Calculated properties

Compound; Case; Method; Remark; Minimum formation energy across sites in the -1 charge state (O–H configuration with two electrons trapped nearby) [eV]
interstitial H in amorphous In-Ga-Zn oxide (In:Ga:Zn = 1:3:6); 154-atom sample no. 8, Fermi level at the conduction band minimum, against ½H2; HSE06; "a learned potential made the glass; not checked against measurements; includes a lasting rearrangement of the glass"; 0.22
interstitial hydrogen in amorphous indium gallium oxide (In:Ga = 1:1); 180-atom sample no. 5, Fermi level at the conduction band minimum, against ½H2; HSE06; "a learned potential made the glass; not checked against measurements; includes a lasting rearrangement of the glass"; 0.20